Simulation summary

formula, space group, system, method, remark, result
2H-barium nickel trioxide, "P63/mmc, no. 194", "point defect Al(Ni), 1/6 substitution", OFR2, doubtful: it includes the strain energy of another functional's geometry, substitution energy -3.65 eV
Zr2AgAl2, "P4/mbm, no. 127", "(100) slab, film 9.9 angstroms in thickness", SevenNet-l3i5 (machine-learned potential), -, surface energy σ 1.36 J m-2
Ga4B2P4SbAs, C222, -, MACE-MPA-0 (machine-learned potential), -, compression modulus 71 GPa
In4AsSb3, C2/m, "(010) surface, 8.3 Å film", LDA, doubtful: it includes the strain energy of another functional's geometry, surface energy σ 0.58 J m-2